Simulation summary

Formula	Symmetry	Case	Theory	Remark	Result
hexagonal Zr₄InSiC₂	P6̄m2	neutral Zr monovacancy (site 2 of 2), 32-atom cell	optPBE-vdW	-	electronic DOS in a window of about ±0.4 eV centered on the Fermi energy 0.444 states/eV per atom
monoclinic Mn₂GeBr₆	C2/m	-	rVV10	-	largest on-site spin moment 4.516 Bohr magnetons
orthorhombic NbW₄Mo intermetallic	Cmm2	-	HISS	-	computed bandgap 0.00 eV
Sr2ScSbO6	P21/c	(010) surface, 8.5 Å film	r2SCAN+rVV10	-	electron affinity 3.64 eV
rhombohedral lithium magnesium manganese fluoride (Li₂MgMnF₆)	R3	neutral antisite Mn on the Mg sublattice, 40-atom cell	r2SCAN meta-GGA	-	total magnetic moment per cell 25 Bohr magnetons; largest on-site spin moment 4.393 Bohr magnetons
rock-salt SnSe	Fm-3m	I substituting for Se, 1 in 16	HSE06 hybrid DFT	doubtful: it includes the strain energy of another functional's geometry	substitution energy 0.83 eV
monoclinic Ta₂CrS₅Se	Cm	-	rVV10	-	formation energy -0.95 eV per atom
HfZr2NbN4	P4/mmm	Bi substituting for Zr, 1 in 8	optB88-vdW	-	electronic DOS in a window of about ±0.4 eV centered on the Fermi energy 0.348 states/eV per atom